Calculated properties

crystal	case	functional	Co-O distance to the leaving ligand in the reactant [Å]	total Wiberg-Mayer bond order to the leaving ligand	relaxed force constant of the bond that breaks [N/m]	Bader charge on the leaving ligand in the reactant [e]	electronic dissociation energy to unrelaxed fragments [kJ/mol]
gas-phase reaction Co(CO)2(NO)(thf) → Co(CO)2(NO) + THF	thf: tetrahydrofuran	PBE0-D3(BJ)	2.108	0.14	76	0.06	82